Calculations on the germanium-vacancy pair (Ge(Si)–Va(N)) in β-Si3N4 in P6_3/m, hexagonal (charge -2, spin 1/2, on the N site with 3 Si at a mean 1.74 Å, about Cs symmetry, nucleus: N with 3 Si at 1.71 to 1.78 Å, 3.78 Å from the atom with the most spin, mean of 2 alike) with HSE06 yield a principal component of A(¹⁴N) with the smallest absolute value of 12.3 MHz, a ¹⁴N principal hyperfine coupling constant (middle by magnitude) of 12.4 MHz, a largest-magnitude principal component of the nitrogen-14 hyperfine interaction of 16.8 MHz and a core-polarization contribution to the ¹⁴N isotropic hyperfine coupling constant of -1.15 MHz.

With HSE06, we obtain for interstitial aluminum (Al(i)) in wurtzite AlN (charge 0, spin 1/2, about Cs symmetry, nucleus: N with 4 Al at 1.85 to 1.90 Å, 3.65 Å from the atom with the most spin) a principal component of A(¹⁴N) with the smallest absolute value of 26.9 MHz, a ¹⁴N principal hyperfine coupling constant (middle by magnitude) of 27.1 MHz, a largest-magnitude principal component of the nitrogen-14 hyperfine interaction of 35.0 MHz and a core-polarization contribution to the ¹⁴N isotropic hyperfine coupling constant of -2.12 MHz.